First-principles data

The (100) surface of PdGaAl (space group I4mm) (5.0 Å film) was studied in HISS, where its WF equals 4.7 eV.
Within LDA, a 2D sheet of Nb<sub>2</sub>RhS<sub>6</sub> (space group No. 12) (1L) (remark: doubtful) is found to have a WF of 6.2 eV.
The (11-20) face of AgCu<sub>3</sub>Ni<sub>2</sub>Sn<sub>2</sub> (space group No. 166) (film thickness 10.7 Å) was studied in r²SCAN, where its WF equals 4.6 eV.
The (10-10) surface of Ga3Bi (space group P63/mmc) (5.7 Å film) was studied in OFR2, where its WF equals 4.2 eV.
The (110) face of Rh<sub>2</sub>NiAl<sub>3</sub> (space group No. 123) (film thickness 4.2 Å) was studied in HSE06, where its WF equals 4.8 eV.
The (11-20) face of FePd<sub>3</sub> (space group No. 166) (film thickness 4.1 Å) was studied in LDA, where its WF equals 4.8 eV.
The (110) face of RuRh<sub>2</sub>Co (space group No. 123) (film thickness 5.6 Å) was studied in PBEsol, where its WF equals 5.0 eV.
A slab cut parallel to the (110) plane of YScPd<sub>2</sub> (≈7 Å thick, Pd → Ni substitution at the outermost Pd sites) was studied in PBEsol, where its WF equals 3.4 eV.
Within HSE06, the (0001) face of CoNi<sub>2</sub>Al<sub>4</sub> (space group No. 166) (film thickness 19.4 Å) is found to have a WF of 4.3 eV.
Experiment gives ZnO (phase not stated) a work function of 4.4 eV (powder, before Cs deposition). The (110) face of rock-salt ZnO (film thickness 9.1 Å) was studied in PBEsol, where its WF equals 5.2 eV.
Within r²SCAN, the (11-20) surface of Zr2Ni3Sn2 (space group R3m) (10.9 Å film) is found to have a WF of 4.1 eV.
A slab cut parallel to the (110) plane of MgHfZrAg (≈9 Å thick, Ag → Au substitution at the outermost Ag sites) was studied in PBEsol, where its WF equals 3.8 eV.
The (001) surface of Au3Sn2Ge2 (space group C2/m) (12.5 Å film) was studied in HSE06, where its WF equals 4.5 eV.
Within r2SCAN+D3(BJ), the (11-20) face of BaAuO<sub>2</sub> (space group No. 194) (film thickness 4.2 Å) is found to have a WF of 4.8 eV.
The (110) face of Zr<sub>8</sub>Sn (space group No. 139) (film thickness 13.6 Å) was studied in PBEsol, where its WF equals 4.1 eV.
Within HSE06, the (100) face of CaHf<sub>2</sub>Ir<sub>2</sub> (space group No. 139) (film thickness 4.4 Å) is found to have a WF of 3.2 eV.
Within r²SCAN, the (10-10) face of Sn<sub>2</sub>GeSi (space group No. 164) (14.6 Å film with H-terminated surfaces) is found to have a WF of 4.2 eV.
A slab cut parallel to the (10-10) plane of Nb<sub>2</sub>RuAl<sub>3</sub> (thickness ≈ 13 Å, indices referred to the ordered cell, Ti substituted for the outermost Al) was studied in r²SCAN, where its WF equals 3.9 eV.
The (111) face of Ti<sub>3</sub>Te (space group No. 221) (film thickness 7.1 Å) was studied in LDA, where its WF equals 3.7 eV.
Within SOGGA, a (110) film of La5AgZn4 (about 8 Å thick) is found to have a WF of 3.1 eV.
Measurements on PbS (Fm-3m) find a work function of 4.8 eV. The (11-20) face of PbS (space group No. 194) (film thickness 6.1 Å) was studied in PBEsol, where its WF equals 4.4 eV.
The (110) face of CrRuIrGa (space group No. 216) (film thickness 4.2 Å) was studied in LDA (remark: not the ground state), where its WF equals 4.9 eV.
The (11-20) surface of V6Mo (space group R-3) (11.1 Å film) was studied in PBEsol, where its WF equals 4.2 eV.
Within rev-vdW-DF2, the (110) face of Sc<sub>2</sub>PdAg (space group No. 225) (film thickness 4.7 Å) is found to have a WF of 3.7 eV.
The (110) face of MgZrPdCu (space group No. 216) (film thickness 11.3 Å) was studied in HSE06, where its WF equals 3.7 eV.
Within HSE06, the (001) face of Mg<sub>2</sub>Sc<sub>2</sub>Co (space group No. 139) (film thickness 10.0 Å) is found to have a WF of 3.3 eV.
The (100) face of CuTiGe (space group No. 139) (film thickness 10.8 Å) was studied in HSE12, where its WF equals 4.4 eV.
The (110) face of YScAgCu (space group No. 99) (film thickness 11.9 Å) was studied in LDA, where its WF equals 3.6 eV.
Within r²SCAN, the (11-20) face of Ir<sub>2</sub>CoZn (space group No. 160) (film thickness 6.7 Å) (remark: doubtful) is found to have a WF of 4.4 eV.
Within PBEsol, the (100) face of CuAsSe (space group No. 62) (film thickness 5.8 Å) is found to have a WF of 4.4 eV.
Within HSE06, a slab cut parallel to the (11-20) plane of PdTe (~10 Å thick) (remark: doubtful: this k-mesh is coarse for a metal) is found to have a WF of 4.7 eV.
Within PBEsol, the (100) face of Ca<sub>2</sub>Sc<sub>2</sub>Sb<sub>2</sub>P (space group No. 139) (film thickness 4.8 Å) is found to have a WF of 3.0 eV.